Within r2SCAN, ordered Sn0.5Si0.5O2 [#31] is found to have a calculated band gap of 2.4 eV.

MnPbF6 [#123] (lattice fixed to that of HgPbF6) was studied in LDA+U, where its calculated band gap equals 0.0 eV.

ordered WS1.5Se0.5 [#156] was studied in HSE06@PBE, where its calculated band gap equals 1.3 eV.

LuZnTlC2 [#115] was studied in LDA (VWN), where its calculated band gap equals 0.0 eV.

Within PBE, a 2D sheet of BiIn3Se2Te4 is found to have a calculated band gap of 0.6 eV.

Within GW (G0W0 from PBEsol), Al3GaP4 [P-43m] is found to have a calculated band gap of 2.2 eV.

Nb2CN [#123] was studied in optB86b-vdW, where its calculated band gap equals 0.0 eV.

Within PBE, ordered AlP0.5Sb0.5 [#160] is found to have a calculated band gap of 0.3 eV.